Calculated properties

Compound	Case	Method	Remark	Result
hydroxylated m-HfO₂(1̄11) (2.3 terminal OH/nm², 2.3 bridging OH/nm²)	reaction MoCl5 → MoCl4* + Cl*, surface cell area 1.31 nm², p = 10 Pa	transition-state theory on HSE06-D3(BJ)//r²SCAN+rVV10	r2SCAN+rVV10 missed its lab check on sticking probabilities; a higher saddle may lie on the way; an unconfirmed saddle; from a constrained structure, not a true saddle; includes a rearrangement of the surface; other bonds change too; the product can fall back, so it assumes a further step that takes 1 s; the saddle covers only part of the step; the saddle may be that of another motion	lg(r_net / s⁻¹) per site, competing pathways excluded, T = 150 °C 4.2; lg(r_net / s⁻¹) per site, competing pathways excluded, T = 250 °C 4.1; lg(r_net / s⁻¹) per site, competing pathways excluded, T = 350 °C 3.9; lg(r_net / s⁻¹) per site, competing pathways excluded, T = 450 °C 3.5
bare TiN(100)	reaction Mo(CO)6 → Mo(CO)5* + CO* at a full inhibitor layer of methanethiol (bound by MeSH → CH3S* + ½ H2; 6.2 per nm²), less one molecule per cell,, 1.78 nm² cell	optB88-vdW//r²SCAN+rVV10	not checked against measurements	transition-state energy relative to the separated reactants 1.02 eV; activation barrier from the adsorbed state 1.51 eV; ΔETS = ETS(with inhibitor) − ETS(without inhibitor), best site on each surface 1.84 eV; ΔE_rxn (separated reactants → adsorbed products) 0.21 eV